With DFT-r2SCAN, we obtain for C1 Mo1 V1 W1 (space group #156) a formation energy of 0.2 eV/atom. Calculations on Ge1 Hf1 N2 (space group #160) with PET-OMat-S (machine-learned potential) (remark: doubtful: it relaxed to a cell whose proportions differ from the given one's by over 8%) yield a formation energy of -0.5 eV/atom. Calculations on Cu2 Li1 Zn1 (space group #225) with DFT (LDA) yield a formation energy of -0.1 eV/atom. With DFT-PBEsol, we obtain for Mo1 N3 Ti1 Zr1 (space group #107) a formation energy of -1.3 eV/atom. Calculations on HfTiN2 (space group P4/nmm) (2 + 2 superlattice) with DFT-PBEsol yield a formation energy of -1.9 eV/atom. With PET-OMAD-S (machine-learned potential), we obtain for B6 Ti2 V1 (space group #166) a formation energy of -1.0 eV/atom. Calculations on LuPdGe (space group P63mc) with MACE-MPA-0 (machine-learned potential) yield a formation energy of -1.0 eV/atom. With PET-OMAD-S (machine-learned potential), we obtain for Ag2 In1 Ti1 (space group #225) a formation energy of 0.0 eV/atom. Calculations on Na2In (space group I4/mcm) with PBEsol+D3(BJ) yield a formation energy of -0.1 eV/atom. With PET-MAD-S 1.6 (machine-learned potential), we obtain for Ba1 Sb2 Sn2 (space group #164) a formation energy of -0.4 eV/atom. With PET-MAD-S 1.6 (machine-learned potential), we obtain for RuAu (space group P-6m2) a formation energy of 0.5 eV/atom. With DFT-r2SCAN, we obtain for NaPCO (space group R3m) a formation energy of -0.6 eV/atom. With DFT-PBEsol, we obtain for N3 V1 Zr2 (space group #139) (remark: not the ground state) a formation energy of -1.6 eV/atom. With PW91, we obtain for Al3 Cu1 Pt1 Rh1 (space group #99) (remark: doubtful: it includes the strain energy of another functional's geometry) a formation energy of -0.7 eV/atom. With DFT-PBE, we obtain for Cu1 Ir1 (space group #123) a formation energy of 0.3 eV/atom. Calculations on Al1 Co1 Rh1 Ta1 (space group #99) with DFT-PBEsol yield a formation energy of -0.6 eV/atom.